When C on N's site in a stack of monoclinic HfO2(010) between TiN(001) electrodes (in the electrode's outer plane at interface 1, at a site bonded to 5 Ti, 9.4×10¹³ per cm²) is calculated with GGA-PBEsol (remark: one site in one model; only its sign was checked against measurements), the shift of the electron barrier (positive if the effective work function rises) is 0.00 eV. When Cl interstitial in a monoclinic ZrO2(010) stack sandwiched between TiN(001) electrodes, with 5.5 more O atoms per nm² (2.3 Å from the terminating plane of the electrode at interface 1, density per area 9.2×10¹³ cm⁻²) is calculated with HSE (remark: one site in one model; only its sign was checked against measurements), the shift of the electron barrier (positive if the effective work function rises) is 0.07 eV. When substitutional titanium on the zirconium site in an orthorhombic Hf0.5Zr0.5O2 capacitor with TiN(111) top and bottom electrodes (2.8 Å off the electrode's outermost plane at interface 1, site: 6 O, 6.3×10¹³ per cm²) is calculated with r²SCAN (remark: one site in one model; includes another atom's leaving its site; the oxide holds a little charge at the Fermi level; only its sign was checked against measurements), the shift of the electron barrier (positive if the effective work function rises) is 0.05 eV.